Computed values

Te2S3Br2 [#5] was studied in r2SCAN+D4, where its magnetization M equals 0.00 μ_B/atom.
Within r2SCAN+U, Mn(OH)Cl [#186] is found to have a magnetization M of 0.00 μ_B/atom.
Within r2SCAN, CoMnVN3 [Cc] is found to have a magnetization M of 0.33 μ_B/atom.
Within r2SCAN+rVV10, NaSbBr6 [#146] is found to have a magnetization M of 0.00 μ_B/atom.
Within r2SCAN, NaCo3CrS5 [#8] is found to have a magnetization M of 0.00 μ_B/atom.
MgRu2Si [#225] was studied in r2SCAN, where its magnetization M equals 0.00 μ_B/atom.
Within r2SCAN+rVV10, NbSiCl8 [#71] is found to have a magnetization M of 0.00 μ_B/atom.
Within r2SCAN, Fe3Ge2Sb [#191] is found to have a magnetization M of 0.00 μ_B/atom.
Within optB86b-vdW, NaReO4 [#88] is found to have a magnetization M of 0.00 μ_B/atom.
Within r2SCAN+rVV10, MgNiS2 [#166] is found to have a magnetization M of 0.00 μ_B/atom.
Li2Al3B10 [Cmmm] was studied in PBE, where its magnetization M equals 0.00 μ_B/atom.
K4BeP2 [#166] was studied in HSE06, where its magnetization M equals 0.00 μ_B/atom.
ordered Hf0.25Ti0.75 [#221] was studied in PBE, where its magnetization M equals 0.00 μ_B/atom.
Li2PbO2 [#11] was studied in r2SCAN, where its magnetization M equals 0.00 μ_B/atom.
Within PBE, HfNbSnB [#186] is found to have a magnetization M of 0.00 μ_B/atom.
Within HSE06, Li2ZrN2 [#164] is found to have a magnetization M of 0.00 μ_B/atom.